Simulation summary

An ordered monolayer of the phosphonic acid C10H6F17O3P (R-PO(OH)2 → RPO3H* + H*, R = 1H,1H,2H,2H-perfluorodecyl, H* on a surface anion) on rutile SnO2, clean (110) surface was studied in BEEF-vdW on rev-vdW-DF2 geometries (remark: not checked against measurements; sensitive to the slab's thickness; a small difference, which magnifies errors; at one density or more, a proton has passed between the heads, so the equation gives their average form; at one density or more, protons moved, so the layer isn't quite the equation's product), where its differential reaction energy per molecule from 2.33 to 3.11 molecules/nm² (negative = favorable) equals -1.9 eV.